r2SCAN+rVV10 predicts that the etch step (*Si)SnF3 + HF(g) → *SiH + SnF4(g) (HF breaking the last Sn-Si back bond; once the site has reacted with 2 F2; Sn in place of the reacting Si atom) on F/Si(100)-(2×1) with F-Si-Si-F dimers (1.18 nm² cell) has a change in the cell's outward dipole (at the transition state, from the surface before the step) of -0.02 e Å, a Hirshfeld charge of the reacting Si atom (at the transition state) of 0.00 e, a Hirshfeld charge of the reacting Sn atom (at the transition state) of 0.74 e, a Hirshfeld charge of the reacting F atom (at the transition state) of -0.16 e and a Hirshfeld charge of the reacting H atom (at the transition state) of 0.02 e.